| formula | system | theory | remark | result |
|---|---|---|---|---|
| reaction Al(dmap)I2* → Al(dmap)I* + I* on Al/Ni-terminated NiAl(110) | dmap: 1-dimethylamino-2-propoxide | r2SCAN+rVV10//rev-vdW-DF2 | the same calculation in rev-vdW-DF2 missed its lab check; a bond is so stretched that an adsorbate may be little more than its pieces; the barrier may be too low, as DFT didn't follow the whole path | transition-state energy relative to the adsorbed reactant 0.10 eV |
| the reaction Mo(C6H6)* → Mo(cyclo[CCHCHCHCHCH])* + H* on Mo(321) | - | RPBE//rev-vdW-DF2 | an adsorbate's ring lies on the surface, and has nearly left its metal; the barrier may be too low, as DFT didn't follow the whole path | transition-state energy relative to the adsorbed reactant 0.81 eV |
| reaction RhCp(CO)* → Rh(CO)* + (Cp)* on Rh(100) | - | r2SCAN+rVV10//rev-vdW-DF2 | the same calculation in rev-vdW-DF2 missed its lab check; a ligand is bound by another atom than usual; an adsorbate's ring lies on the surface, and has nearly left its metal | transition-state energy relative to the adsorbed reactant 0.63 eV |
| CCO(ads) → C2(ads) + O(ads) on Al/Cu-terminated η2-CuAl(001) in the b < c < a axis setting | - | optB88-vdW//rev-vdW-DF2 | the same calculation in rev-vdW-DF2 missed its lab check; the surface itself rearranges | transition-state energy relative to the adsorbed reactant 0.73 eV |
| N2O* dissociation to NO* + N* on Cl/Ir(111) with 7.8 Cl atoms/nm² | surface cell area 1.03 nm² | r2SCAN+rVV10//rev-vdW-DF2 | the same calculation in rev-vdW-DF2 missed its lab check on clean surfaces' barriers; the search may have missed a lower arrangement of the layer; an earlier saddle may be higher | transition-state energy relative to the adsorbed reactant 1.08 eV; TS energy vs. gas-phase reactant 0.85 eV |
| splitting of the adsorbed amidinate complex Co(CH3NC(CH3)NCH2)(Me-amd) into Co(Me-amd) and CH3NC(CH3)NCH2 adsorbates on CoSi2(110) terminated by cobalt and silicon | Me-amd: N,N'-dimethylacetamidinate | optB88-vdW//rev-vdW-DF2 | the same calculation in rev-vdW-DF2 missed its lab check | transition-state energy relative to the adsorbed reactant 0.45 eV |
| CH3NH(a) → CH3N(a) + H(a) on RuAl(110)-Al/Ru | - | RPBE//rev-vdW-DF2 | - | transition-state energy relative to the adsorbed reactant 0.80 eV |
| the reaction CH2CHNCH2* → CH2NCHCH* + H* on Al-terminated Ni2Al3(10-11) | - | RPBE//rev-vdW-DF2 | - | transition-state energy relative to the adsorbed reactant 1.38 eV; TS energy vs. gas-phase reactant -0.95 eV |
| WSi2(112) surface reaction WF6* → WF5* + F* (tetragonal structure, Si-terminated slab, 14.5 at./nm² of preadsorbed Si) | surface cell area 1.24 nm² | RPBE//rev-vdW-DF2 | an adsorbed state may be short-lived; the search may have missed a lower arrangement of the layer; the saddle is mainly another motion than the bond's breaking | transition-state energy relative to the adsorbed reactant 0.28 eV |
| the reaction Zr(cyclo[CCHCHCHCH])Cl3* → ZrCl3* + cyclo[CCHCHCHCH]* on Si-terminated ZrSi2(021) (axes c < a < b) | - | RPBE//rev-vdW-DF2 | close to its periodic image, so may depend on the cell's size; DFT didn't follow the whole path | transition-state energy relative to the adsorbed reactant 1.00 eV |
| reaction Ti(N(CH3)2)2Cl2* → Ti(N(CH3)2)Cl2* + N(CH3)2* on Si-terminated C49-TiSi2(021) (axes a < c < b) | - | r2SCAN+rVV10//rev-vdW-DF2 | the same calculation in rev-vdW-DF2 missed its lab check | transition-state energy relative to the adsorbed reactant 0.46 eV; TS energy vs. gas-phase reactant -1.42 eV |
| decomposition of adsorbed SiI2OCH(CH3)2 to adsorbed CH3CH(CH3)O and adsorbed SiI2 on Si/Ti-terminated Ti5Si3(0001) | - | rev-vdW-DF2 | this method missed its lab check; the program warned about an electronic state; the saddle has no imaginary mode on a rigid slab | transition-state energy relative to the adsorbed reactant 1.00 eV |
| the reaction Cu(acac)2* → Cu(CH3C(O)CHC(CH2)O)(acac)* + H* on Al-terminated θ-CuAl2(001) precovered with 2.7 C2H5 per nm² | 1.83 nm² cell, acac: acetylacetonate | r2SCAN+rVV10//rev-vdW-DF2 | the same calculation in rev-vdW-DF2 missed its lab check on clean surfaces' barriers; the surface itself rearranges; it may split as it lands | transition-state energy relative to the adsorbed reactant 0.94 eV |
| the reaction HCOOH* → HCOO* + H* on Ru(0001) precovered with 9.8 O per nm² | 1.02 nm² cell | optB88-vdW//rev-vdW-DF2 | the same calculation in rev-vdW-DF2 missed its lab check on clean surfaces' barriers | transition-state energy relative to the adsorbed reactant 0.74 eV; reverse activation barrier from the separately adsorbed products 1.05 eV; TS energy shift, covered minus clean surface, gas-referenced 0.31 eV |
| reaction SiHCl3* → SiHCl2* + Cl* on Si-terminated PtSi(011) (axes b < a < c) precovered with 3.8 PF3 per nm² | surface cell area 1.58 nm² | rev-vdW-DF2 | this method missed its lab check on clean surfaces' barriers; the layer has a lower arrangement that the search missed; the barrier may be too high, as the path starts above the reactants' lowest state; the layer rearranges into a higher form than its reference, and a lower one may exist; the saddle is mainly another motion than the bond's breaking | transition-state energy relative to the adsorbed reactant 0.82 eV; TS energy vs. gas-phase reactant 0.37 eV |
| the reaction MoO(OH)Cl2* → MoO2Cl2* + H* on Mo/Si-terminated tetragonal MoSi2(110) | - | optB88-vdW//rev-vdW-DF2 | the same calculation in rev-vdW-DF2 missed its lab check | transition-state energy relative to the adsorbed reactant 0.86 eV |